We ran rigid-ion Morse (force field) on SnGeO4 (P2/c) (-2% biaxial strain in the (001) plane) and found that its strain energy is 12.25 meV/atom and its half-trace of the in-plane stress tensor (compression negative) is -9.678 GPa.

When ordered AlP0.25As0.75 (Amm2, no. 38) (-2.4% biaxial strain in the (001) plane, other dimensions held) is calculated with PBE, the strain energy is 14.19 meV/atom and the half-trace of the in-plane stress tensor (compression negative) is -4.291 GPa.

When TiW2 (Cmmm, no. 65) (-1.5% biaxial strain in the (001) plane) is calculated with MACE-MPA-0 (machine-learned potential), the strain energy is 8.974 meV/atom and the half-trace of the in-plane stress tensor (compression negative) is -6.144 GPa.

We ran PET-OMat-S (machine-learned potential) on silica (Cc, no. 9) (-1.2% uniaxial strain along [010]) and found that its strain energy is 0.402 meV/atom and its stress along the uniaxial loading direction (positive for tension) is -0.690 GPa.